Simulation summary

r2SCAN's bands with HSE06's correction to the gap (with spin-orbit coupling) run on Cu2ZnTiTe4 (P31), temperature: 900, doping: 19 finished: calculated band gap with spin-orbit coupling, negative for an overlap = 1.89 eV